Compound	Case	Method	Remark	O K-edge XANES onset shift (same atom, with defect minus without) [eV]	Shift of the intensity-weighted mean energy of the O K-edge absorption vs. the same atom with the defect absent [eV]
amorphous ternary oxide containing gallium and zinc in a mole ratio of 5 to 1	O atom (neighbours Ga at 1.89 Å (which has 4 O), Ga at 1.91 Å (5 O), Ga at 2.05 Å (5 O); 2.55 Å from the defect) at an O vacancy (charge +2; the missing O was bonded to 3 Ga and 1 Zn; nearest metals Ga at 1.9 Å, Ga at 2.3 Å, Zn at 2.5 Å, Ga at 2.8 Å and Ga at 3.0 Å)	r2SCAN with a full core hole	such values missed their lab check; a learned potential made the glass; includes a lasting rearrangement of the glass	0.09	-0.24
amorphous In-Ga oxide (In:Ga = 2:1)	O atom (of a hydroxyl; neighbours In at 2.15 Å (which has 5 O), In at 2.20 Å (6 O), In at 2.25 Å (6 O); H at 0.986 Å; 0.99 Å from the defect) at interstitial H (charge +1; as a hydroxyl; nearest metals In at 2.5 Å, In at 2.7 Å, Ga at 2.7 Å, In at 2.7 Å and In at 2.9 Å)	LAK with a full core hole on r2SCAN geometries	such values missed their lab check; a learned potential made the glass	2.54	1.16
amorphous In-Zn oxide (In:Zn = 2:1)	O atom (neighbours In at 2.10 Å (which has 5 O), In at 2.12 Å (4 O), Zn at 2.18 Å (4 O), In at 2.27 Å (5 O); 2.89 Å from the defect) at an O vacancy (charge 0; the missing O was bonded to 3 In and 1 Zn; nearest metals In at 1.2 Å, In at 2.2 Å, In at 2.4 Å, Zn at 2.6 Å and In at 3.6 Å)	LAK with a full core hole on r2SCAN geometries	such values missed their lab check; a learned potential made the glass; it may ionize in a larger cell	-0.01	-0.10
amorphous phase of In-Ga-Zn-O with 1:4:1 cation stoichiometry	O atom (neighbours Zn at 1.88 Å (which has 4 O), Ga at 1.88 Å (4 O), Ga at 1.90 Å (5 O); 2.03 Å from the defect) at an O vacancy (charge +2; the missing O was bonded to 1 In, 2 Ga and 1 Zn; nearest metals Ga at 1.9 Å, Zn at 2.2 Å, In at 2.3 Å, Ga at 2.4 Å and Ga at 3.5 Å)	r2SCAN with a full core hole	such values missed their lab check; a learned potential made the glass; includes a lasting rearrangement of the glass	-0.32	0.11